First-principles data

α-cristobalite SiO2(101) with a single-silanol density of 4.9 nm⁻², band of the O-H stretch of hydrogen-bonded OH bonded to In and Si (one mode per cell) at the reacting site after the step In-O-H* + HfCl4 → In-O-HfCl3* + HCl (earlier: InMe3 binds at O-H and loses Me as CH4, then H2O replaces the grafted group's Me with OH, releasing CH4 (twice)), cell area 1.6 nm² / rev-vdW-DF2 (remark: not checked against measurements; the product may have lower forms) / I_IR per cell (E ⊥ surface) 260 km/mol